Crystal & Symmetry & Theory & Result \\
\hline
rhombohedral Ni$_3$Pd$_3$Pt & R$\bar{3}$ & DFT-r2SCAN & C$_{15}$ 18.9 GPa \\
K5V3F14 & Cccm & r2SCAN+U & C$_{44}$ 19.3 GPa; C$_{55}$ 18.2 GPa; C$_{66}$ 31.6 GPa \\
orthorhombic YTiAu$_6$ & Pmm2 & DFT-r2SCAN & C$_{11}$ 208 GPa; C$_{12}$ 104 GPa; C$_{13}$ 95.8 GPa; C$_{22}$ 148 GPa; C$_{23}$ 117 GPa; C$_{33}$ 210 GPa \\
Sr10MgRu4O20 & I4/m & DFT-r2SCAN & C$_{16}$ 15.9 GPa \\